compound, space group, case, functional, remark, electron work function [eV]
La2Sb(101) surface, #129, t_film = 8.2 Å, HSE06, -, 2.28
BiGa4In, -, "slab model of the (11-20) surface, thickness ≈ 7 Å", PBEsol, -, 4.08
Ag2PtMg6(10-10) surface, #164, t_film = 12.2 Å, r2SCAN+SOC, -, 3.76
In2AuPd(10-10) surface, #164, t_film = 3.6 Å, BLYP, -, 3.61
Al5Rh6Mn(010) surface, #65, t_film = 12.6 Å, LDA, -, 4.99
ZnRu6V5(010) surface, #65, t_film = 12.6 Å, HSE06, -, 4.98
Al3FeMn2(110) surface, #123, t_film = 4.0 Å, PBEsol+SOC, -, 4.56
Ir5Mo4V(110) surface, #123, t_film = 3.9 Å, HSE06, -, 4.61
YNi4P2, P42/mnm, "(001) surface, 8.9 Å film", MVS, -, 4.13
BiSrK(10-10) surface, #194, t_film = 15.3 Å, r2SCAN, doubtful, 3.56
Ga3Rh2RuSc3(10-10) surface, #189, t_film = 18.9 Å, r2SCAN+SOC, -, 3.88
CuPd2Zr(100) surface, #139, t_film = 5.9 Å, PBEsol, -, 4.27
CoPt4, -, "(10-11) film, about 7 Å thick ({733} on the underlying cubic axes)", LDA, -, 5.90
PdIr2Si2(100) surface, #127, t_film = 10.5 Å, LDA, -, 5.31
CuAg2Co2, -, "slab model of the (001) surface, ~11 Å thick, indexed on the ordered crystal's axes", TM, -, 4.41
ZnEr, -, "slab model of the (110) surface, t ≈ 7 Å, outermost Er atoms replaced with Y", r2SCAN, -, 3.72
In2Pd3As(100) surface, #36, t_film = 11.6 Å, HISS, -, 4.34
Cu4Ni4Pd(001) surface, #139, t_film = 5.3 Å, optPBE-vdW, -, 5.02
InPt2La2(100) surface, #127, t_film = 7.8 Å, MS0, -, 2.59
ScAuAg, -, "(110) film, about 7 Å thick, with Cd for the outermost Ag", HSE06, -, 4.30
SnCo(10-10) surface, #194, t_film = 13.3 Å, PBEsol, -, 4.33
MoW2Ta, -, "slab model of the (010) surface, thickness ≈ 11 Å, indices referred to the ordered cell, Ti substituted for the outermost Mo", r2SCAN, -, 4.79
Ca2MgPt2, Immm, "(100) surface, 6.4 Å film", HSEsol, -, 3.56
V2Ti3C5(010) surface, #12, t_film = 8.4 Å, HSE06, -, 4.16